NaCu(SO4)F (C2/c, no. 15) | r2SCAN+U | total magnetic moment per atom: 0.00 μB/atom
Sr8Fe3N8 (C2/m, no. 12) | r²SCAN (remark: the magnetic order is undecided) | total magnetic moment per atom: 0.00 μB/atom
Sr3ScAu4 (Im-3m) | r²SCAN | total magnetic moment per atom: 0.00 μB/atom
MgZnTeSe (R3m) | r2SCAN+rVV10 | total magnetic moment per atom: 0.00 μB/atom